First-principles data

Calculations on titanium nitride (TiN) (space group No. 225) ([111] tensile deformation with full transverse and shear relaxation) with r²SCAN (remark: past the first instability in r2SCAN) yield a stored elastic energy at 47.5% elongation of 1999.4 meV per atom.
Calculations on SiO2 (space group No. 152) (alpha-quartz form, pure shear stress on (10-11) along [-12-10], cell otherwise relaxed) with r²SCAN (remark: the indices depend on the axes' setting, which may be turned 180° about c from the usual one) yield an energy increase ΔE relative to the unsheared crystal at 21% shear strain of 99.4 meV per atom, an energy increase ΔE relative to the unsheared crystal at 24.5% shear strain of 136.3 meV per atom, an energy increase ΔE relative to the unsheared crystal at 28% shear strain of 180.1 meV per atom, an energy increase ΔE relative to the unsheared crystal at 31.5% shear strain of 230.7 meV per atom, an energy increase ΔE relative to the unsheared crystal at 33.2% shear strain of 258.6 meV per atom and an energy increase ΔE relative to the unsheared crystal at 35% shear strain of 287.8 meV per atom.
Calculations on lithium tantalum oxide (LiTaO3) (space group No. 161) (structure type LiNbO3, tensile axis ∥ [10-11], other σij = 0) with r²SCAN yield a stored elastic energy at 1% elongation of 0.7 meV per atom, a stored elastic energy at 2.5% elongation of 4.6 meV per atom, a stored elastic energy at 5% elongation of 17.5 meV per atom, a stored elastic energy at 7.5% elongation of 36.7 meV per atom, a stored elastic energy at 8.8% elongation of 47.5 meV per atom and a stored elastic energy at 10% elongation of 58.5 meV per atom.
With r²SCAN, we obtain for an ordered alloy with Ti on 1 of 16 Si sites in Si (space group Fd-3m) (neutral Si15Ti cell of symmetry F-43m, in shear on (111) along [11-2], other stresses relaxed) (remark: the structure may change to another form before the highest stress) an energy increase ΔE relative to the unsheared crystal at 21% shear strain of 103.2 meV per atom, an energy increase ΔE relative to the unsheared crystal at 21.4% shear strain of 106.4 meV per atom, an energy increase ΔE relative to the unsheared crystal at 21.8% shear strain of 109.6 meV per atom, an energy increase ΔE relative to the unsheared crystal at 22.5% shear strain of 115.9 meV per atom, an energy increase ΔE relative to the unsheared crystal at 23.5% shear strain of 124.0 meV per atom and an energy increase ΔE relative to the unsheared crystal at 24.5% shear strain of 132.2 meV per atom.